DFT results

## monoclinic LiAgO$_2$ [C2/m, monoclinic]
PBEsol results
V/N: 10.7 Å3/atom

## trigonal HfSSe [P3m1, trigonal], biaxially strained by +2% in the (0001) plane
HSE06+D3(BJ) results
theoretical energy band gap: 1.23 eV

## trigonal LiZrSe$_2$ [P$\bar{3}$m1, trigonal], uniaxial strain ∥ [0001]: +1.5%, transverse dimensions constant
PBEsol results
remark: without LO-TO splitting
highest phonon wavenumber at q = 0 (without LO–TO splitting): 312 cm-1

## LuZrN2 [R-3m]
rev-vdW-DF2 results
V/N: 12.5 Å3/atom